Computed values

At the r2SCAN level, PtCoVNb in No. 47 shows a states at Fermi level with spin-orbit coupling of 0.63 per eV per atom and a cohesive energy with spin-orbit coupling of 5.54 eV/atom.
According to r2SCAN, ordered Ta2.5Nb0.5Pt in No. 115 has a states at Fermi level with spin-orbit coupling of 1.03 per eV per atom and a cohesive energy with spin-orbit coupling of 7.25 eV/atom.
According to r2SCAN, PtRh2Ru in No. 12 has a states at Fermi level with spin-orbit coupling of 1.03 per eV per atom and a cohesive energy with spin-orbit coupling of 5.45 eV/atom.
According to r2SCAN, Ba8Si6Bi in Pbcn has a states at Fermi level with spin-orbit coupling of 0.10 per eV per atom.
According to r2SCAN, Sn2Pd7Zr in No. 139 has a states at Fermi level with spin-orbit coupling of 0.30 per eV per atom.
According to r2SCAN, ordered MgHf0.5Zr0.5 in No. 11 has a states at Fermi level with spin-orbit coupling of 0.71 per eV per atom and a cohesive energy with spin-orbit coupling of 3.72 eV/atom.
At the r2SCAN+rVV10 level, Au3Sn2Te2 in C2/m shows a states at Fermi level with spin-orbit coupling of 0.35 per eV per atom.
At the r2SCAN level, La2Ni3IrSn4 in P-4m2 shows a states at Fermi level with spin-orbit coupling of 0.52 per eV per atom.
At the r2SCAN level, InPt15Mg4 in No. 123 shows a states at Fermi level with spin-orbit coupling of 0.94 per eV per atom.
At the r2SCAN level, Ru2Rh5Pt2 in P-1 shows a states at Fermi level with spin-orbit coupling of 1.12 per eV per atom and a cohesive energy with spin-orbit coupling of 5.43 eV/atom.
According to r2SCAN+rVV10, BiPdBa in No. 194 has a states at Fermi level with spin-orbit coupling of 0.79 per eV per atom.
According to r2SCAN, YAuGa5 in P4/mmm has a states at Fermi level with spin-orbit coupling of 0.32 per eV per atom.